{"formula": "amorphous InGaZnO4", "case": "O atom (bonded to 2 In and 1 Ga; 3.13 Å from the defect) at an O vacancy holding two H (charge +2; as one H on metal and a hydroxyl; the missing O was bonded to 2 Ga and 1 Zn; nearest metals Ga at 2.0 Å, Zn at 2.1 Å, Ga at 2.5 Å, Ga at 3.1 Å and In at 3.4 Å)", "xc": "DFT-r2SCAN", "remark": "not checked against measurements; a learned potential made the glass; without the cell's charged background, about 0.2 eV higher per unit of positive charge; with the core hole its sign may differ", "initial-state ΔBE(O 1s) vs. the O mean in the defect-free film [eV]": 0.13, "initial-state O 1s core-level binding energy shift relative to the same atom in the defect-free structure [eV]": 0.15}